Calculated properties

r²SCAN run on LaIrZn2 in R3m, No. 160 finished: interband ε2 at 0.5 eV = 89, interband ε2 at 0.75 eV = 41, interband ε2 at 1 eV = 33, interband ε2 at 1.25 eV = 30, interband ε2 at 1.5 eV = 25, interband ε2 at 2 eV = 18
r²SCAN run on Yb2PdGe6 in Amm2 finished: interband ε2 at 0.5 eV = 100, interband ε2 at 0.75 eV = 69, interband ε2 at 1 eV = 37, interband ε2 at 1.25 eV = 30, interband ε2 at 1.5 eV = 24, interband ε2 at 2 eV = 18
r2SCAN+rVV10 run on CaInBi4 in Cmcm finished: interband ε2 at 3 eV = 8.5, interband ε2 at 5 eV = 4.8
r²SCAN run on YbPt4Hg in F-43m, No. 216 finished: interband ε2 at 0.5 eV = 57, interband ε2 at 0.75 eV = 51, interband ε2 at 1 eV = 43, interband ε2 at 1.25 eV = 26, interband ε2 at 1.5 eV = 20, interband ε2 at 2 eV = 22